First-principles data

[PBEsol] cubic Li₃Ga (Fm3̄m): formation enthalpy = -0.21 eV/atom
[r²SCAN-L] trigonal Zr₂S (P3̄m1): formation enthalpy = -1.19 eV/atom
[PET-OMAD-S (machine-learned potential)] tetragonal Cd₄SSe₂Te (P4̄m2): formation enthalpy = -0.52 eV/atom
[HSE06] tetragonal LaScNb₂O₈ (I4̄): formation enthalpy = -3.17 eV/atom
[PET-MAD-S 1.6 (machine-learned potential)] monoclinic Ga₄Al₃N₅As₂ (Cm): formation enthalpy = -0.62 eV/atom
[PBEsol] monoclinic ZnCd₂HgS₃Se (Pm): formation enthalpy = -0.53 eV/atom
[HSE06] monoclinic InAl₃Bi₄ (Cm): formation enthalpy = -0.03 eV/atom
[r2SCAN] orthorhombic Zn₆SeTe₅ (Pmm2): formation enthalpy = -0.60 eV/atom
[MS0] Ag2CdGeTe4 (I-42m): formation enthalpy = -0.18 eV/atom
[r2SCAN] tetragonal CuIn₃N₂S₂ (P4̄m2): formation enthalpy = -0.34 eV/atom
[BEEF-vdW] trigonal Rb₂AlF₆ (P3̄m1): formation enthalpy = -2.99 eV/atom
[HSE06] Rb2NaAsF6 (Fm-3m) (remark: doubtful: it includes the strain energy of another functional's geometry): formation enthalpy = -2.57 eV/atom